{"compound": "Ba2Cd2Cu2Te5", "space_group": "P1", "method": "PET-OMAD-S (machine-learned potential)", "volume [Å³ per atom]": 30}
{"compound": "Si2SO3", "space_group": "C2", "system": "C2 order with 54% unlike pairs", "method": "hybrid DFT (HSE06)", "calculated band gap [eV]": 6.1}